First-principles data

crystal; space group; system; functional; remark; result
In2Al5As5Sb2; Cm; neutral Sb vacancy defect (site 2 of 2), 42-atom supercell, referenced to the pure elements; r2SCAN+D4; doubtful: it includes the strain energy of another functional's geometry; E_form 3.59 eV
Ge2BiSb3Te8; Pm; -; r2SCAN+rVV10; -; average layer-to-layer distance 14.05 Å